Simulation summary

At the MACE-MPA-0 (machine-learned potential) level, monoclinic NiCoGe2 (#4) shows a formation energy of -0.20 eV/atom. According to optB88-vdW, Bi2TaNbO8 (Pm) (remark: doubtful: it includes the strain energy of another functional's geometry) has a formation energy of -2.26 eV/atom. According to LAK, monoclinic Al6N5P (#8) (remark: doubtful: it includes the strain energy of another functional's geometry) has a formation energy of -1.25 eV/atom. According to rVV10, InBNP (P-6m2) has a formation energy of 0.37 eV/atom. According to MACE-MPA-0 (machine-learned potential), orthorhombic CuCoSi2 (#26) has a formation energy of -0.24 eV/atom. At the GGA-PBE level, orthorhombic GeSi2O6 (#21) shows a formation energy of -2.28 eV/atom. According to r²SCAN, trigonal Ru2Ni (#164) has a formation energy of 0.18 eV/atom. At the PET-OMat-S (machine-learned potential) level, MgPb2SSe2 (P-3m1) shows a formation energy of -0.76 eV/atom. According to GGA-PBE, corundum-type titanium(III) oxide (#167) has a formation energy of -2.91 eV/atom. When it is measured, the formation enthalpy is -1570 kJ/mol, or -3.25 eV/atom (298 K). According to LDA, cubic FeSe (iron selenide) (#225) (remark: not the ground state; doubtful: it includes the strain energy of another functional's geometry) has a formation energy of 0.14 eV/atom. Experimentally, FeSe (P4/nmm) has a formation enthalpy of -0.39 eV/atom (298 K). At the GGA-PBEsol level, orthorhombic Nb3HfO8 (#47) shows a formation energy of -2.85 eV/atom. According to GGA-PBEsol, tetragonal Al2Ga3InP6 (#115) has a formation energy of -0.41 eV/atom. At the revTPSS level, cubic HgAg (#198) (remark: doubtful: it includes the strain energy of another functional's geometry) shows a formation energy of 0.07 eV/atom. At the LDA level, hexagonal Ir6NbGe6 (#191) (remark: doubtful: it includes the strain energy of another functional's geometry) shows a formation energy of -0.10 eV/atom. According to rev-vdW-DF2, TaSTe (P-6m2) has a formation energy of -0.70 eV/atom. At the GGA-PBE level, Ba3Sn2O7 (I4/mmm) shows a formation energy of -2.27 eV/atom. According to PBE+U, orthorhombic VCdAg2F7 (#74) has a formation energy of -2.28 eV/atom. At the PET-OMAD-S (machine-learned potential) level, trigonal AlIn4BN6 (#156) shows a formation energy of -0.14 eV/atom. At the PET-MAD-S 1.6 (machine-learned potential) level, tetragonal Ga2Nb3 (#127) shows a formation energy of -0.45 eV/atom. At the GGA-PBEsol level, cubic NbLaO3 (#221) shows a formation energy of -2.85 eV/atom. At the PBE+U level, tetragonal Fe2CdK3F9 (#123) shows a formation energy of -2.77 eV/atom. According to PET-OMat-S (machine-learned potential), LaGaSb2 (C2221) has a formation energy of -0.69 eV/atom. At the GGA-PBEsol level, HfTi5Si6 (Pmmm) shows a formation energy of -0.59 eV/atom. At the GGA-PBE level, rhombohedral AlInSc2O6 (#146) shows a formation energy of -2.86 eV/atom.